First-principles data

crystal; symmetry; system; functional; conductivity mass of electrons (n = 10¹⁹ cm⁻³, T = 300 K) [m0]; electron Fermi-surface complexity factor (carrier density 10¹⁹ cm⁻³, T = 300 K); best-axis power factor S²σ at optimal electron doping at 300 K for a relaxation time of 10 fs [μW/(cm K²)]; hole conductivity effective mass at 300 K and a carrier concentration of 10¹⁹ cm⁻³ [m0]; Nv*K* (p-type, 10¹⁹ cm⁻³, 300 K); (S²σ)_max for hole doping along the highest-PF axis (CRTA, τ = 10 fs, T = 300 K) [μW/(cm K²)]
H6 Si1 Sr1; R-3m, rhombohedral; temperature: 300, doping: 19; DFT-r2SCAN; 0.35; 1.1; 3.2; 1.44; 9.9; 75.5